{"formula": "Sr3NbRu2O9", "sg": "Cmmm", "case": "-2% biaxial strain in the (001) plane", "xc": "PBE", "unit-cell parameter a [Å]": 5.535, "lattice parameter b [Å]": 16.63, "length of lattice vector c [Å]": 4.063, "density ρ [g/cc]": 6.235, "mean NN distance [Å]": 2.116, "minimum first-shell distance around O [Å]": 1.942}
{"formula": "RuFe2Pt", "sg": "P4/mmm", "xc": "PBEsol", "E_f [eV per atom]": 0.0}
{"formula": "L12-ordered Fe3Pd", "xc": "revPBE", "bulk modulus B0 [GPa]": 160}
{"formula": "monoclinic ordered Ge0.5Si0.5O2", "sg": "Cc", "xc": "r²SCAN", "volume per atom [A^3/atom]": 15}
{"formula": "PbHgTe2", "sg": "P4/mmm", "xc": "r²SCAN+rVV10", "bulk modulus B0 [GPa]": 47}
{"formula": "BaSrNbO4", "sg": "I4mm", "xc": "MACE-MPA-0 (machine-learned potential)", "volume per atom [A^3/atom]": 16}
{"formula": "monoclinic Na6ZnSn2", "sg": "C2/m", "case": "(010) plane strained biaxially by +1.2%", "xc": "PBEsol", "first-shell Zn bond distance (max.) [Å]": 2.570, "strain perpendicular to the (010) plane [%]": -0.437}
{"formula": "orthorhombic TaNbMo2Al12", "sg": "Pmmm", "xc": "r²SCAN", "E_f [eV per atom]": -0.4}
{"formula": "RuIrGe", "sg": "P4/nmm", "xc": "SevenNet-l3i5 (machine-learned potential)", "remark": "doubtful: it relaxed to a cell whose proportions differ from the given one's by over 8%", "volume per atom [A^3/atom]": 15}
{"formula": "triclinic SiPCl", "sg": "P1", "case": "uniaxial strain ∥ [001]: +1.6%", "xc": "GLLB-SC", "harmonic average of the effective mass of holes over crystal directions [m0]": 0.525}
{"formula": "monoclinic Hf2Ta3NbC6", "sg": "Pm", "case": "(001) plane strained biaxially by -3%", "xc": "PBEsol", "DOS within ~0.4 eV of EF [states/eV per atom]": 0.285, "energy difference ΔE with respect to the unstrained lattice [meV atom⁻¹]": 41.42, "half-trace of the in-plane stress tensor (compression negative) [GPa]": -20.00}
{"formula": "monoclinic VPtS2Se2", "sg": "C2/m", "case": "uniaxial strain ∥ [001]: +2%", "xc": "r²SCAN+rVV10", "DOS within ~0.2 eV of EF [states/eV per atom]": 0.373, "degree of spin polarisation around EF [%]": 55.54, "largest single-site spin moment (m_max) [μB]": 1.462}
{"formula": "monoclinic Hf2ZrGeO8", "sg": "P2", "case": "in the Hf2TiGeO8 lattice", "xc": "r²SCAN", "remark": "doubtful", "harmonic average of the effective mass of holes over crystal directions [m0]": 3.253}
{"formula": "trigonal ScGe2InTe5", "sg": "P3m1", "xc": "r²SCAN", "remark": "doubtful: it includes the strain energy of another functional's geometry", "E_f [eV per atom]": -0.5}
{"formula": "rhombohedral YZn", "sg": "R-3m", "xc": "LDA", "bulk modulus B0 [GPa]": 52, "measured": "YZn (Pm-3m): bulk modulus 62 GPa"}
{"formula": "B32 LiIn", "xc": "LDA", "E_f [eV per atom]": -0.4}